Simulation summary

Q: What does PBEsol give for the hcp osmium (10$\bar{1}$0) surface (11.8 Å film)?
A: The N(E) within ~0.2 eV of E$_F$ is 0.879 states/eV per atom.

Q: What does LDA give for a (100) film of CoLaSi (about 8 Å thick (on the ordered crystal's own axes), with Ga for the outermost Si)?
A: The N(E) within ~0.2 eV of E$_F$ is 0.822 states/eV per atom.

Task: estimate the revPBE result for the (010) surface plane of orthorhombic molybdenum diphosphide (MoP$_2$) in Cmc2$_1$, orthorhombic (16.7 Å film).
Answer: N(E) within ~0.2 eV of E$_F$ 0.235 states/eV per atom

Task: estimate the PBE+rVV10L result for the (0001) surface of NbGe2 in P6222 (11.4 Å film).
Answer: N(E) within ~0.2 eV of E$_F$ 0.777 states/eV per atom

Task: estimate the PBEsol result for the monoclinic AuCuHf$_2$Zr$_2$ (100) surface in C2/m, monoclinic (16.9 Å film).
Answer: N(E) within ~0.2 eV of E$_F$ 1.125 states/eV per atom

Q: What does BLYP give for the monoclinic Al$_2$CuNi (010) surface in Cm, monoclinic (5.8 Å film)?
A: The N(E) within ~0.2 eV of E$_F$ is 0.475 states/eV per atom.

Q: What does PBE give for the monoclinic Mo$_4$Re (100) surface in C2/m, monoclinic (6.4 Å film)?
A: The N(E) within ~0.2 eV of E$_F$ is 1.214 states/eV per atom.

Task: estimate the PBE result for the orthorhombic NiPtV (010) surface in Imm2, orthorhombic (5.5 Å film).
Answer: N(E) within ~0.2 eV of E$_F$ 1.685 states/eV per atom

Q: What does PBE give for the rhombohedral CaMg (11$\bar{2}$0) surface in R$\bar{3}$m, rhombohedral (14.8 Å film) (remark: doubtful)?
A: The N(E) within ~0.2 eV of E$_F$ is 1.042 states/eV per atom.

Task: estimate the PBE result for the orthorhombic AgCuNiSn (100) surface in Pmn2$_1$, orthorhombic (6.7 Å film).
Answer: N(E) within ~0.2 eV of E$_F$ 0.622 states/eV per atom

Q: What does revPBE give for the tetragonal GeSiW (110) surface in I4mm, tetragonal (4.6 Å film)?
A: The N(E) within ~0.2 eV of E$_F$ is 0.923 states/eV per atom.

Task: estimate the LDA result for the tetragonal MnNiZn$_2$ (110) surface in P4/mmm, tetragonal (3.7 Å film).
Answer: N(E) within ~0.2 eV of E$_F$ 0.720 states/eV per atom, DOS spin polarization near E$_F$ -36.83 % and largest single-site spin moment (m$_{max}$) 3.001 Bohr magnetons